Formula	Symmetry	Theory	Mean distance from the Al site to its 4 nearest neighbours [Å]
Al₅As₃Sb₂	C2, no. 5	PBE	2.570
Al₄B₃P₇	Cm, no. 8	PBE	2.347
Al₃As₂Sb	Cm, no. 8	r²SCAN	2.533
ZnAl6SiN8	Pm	PBEsol	1.893
AlCl₈Ta	P2, no. 3	PBE+D3(BJ)	2.179
Al₂AsP	Cm, no. 8	PBE	2.432
Al4PAs2Sb	Cm	PBE	2.512
Al4PAsSb2	Cm	PBEsol	2.544
AlB3N2P2	Cm	rev-vdW-DF2	1.993
AlGa2N3	Cm	PBEsol	1.903
AlIn₃N₄	Pm, no. 6	r²SCAN	1.942